Computed values

[Ru(C<sub>2</sub>H<sub>7</sub>NO)(H<sub>2</sub>O)<sub>4</sub>]²⁺ in aqueous solution, octahedral, singlet, ligand bound by 1 alcohol OH and 1 amine N, protonated at coordinated alcohol O; ligand, in any protonation state: ethanolamine by B3LYP-D4/C-PCM with no outer waters → Ru–N_amine bond distance 2.092 Å, bond length from Ru to the ligand's alcohol OH 2.130 Å, shortest Ru–O(water) distance 2.140 Å, maximum Ru–O(water) bond length 2.190 Å